1. ZnTe (zinc telluride), (110) surface, 8.6 Å film: optB86b-vdW (remark: doubtful: it includes the strain energy of another functional's geometry) surface energy γ 0.4 J/m²; vs experiment: surface energy 0.56 J/m² ((110) face, fracture energy, fracture experiments)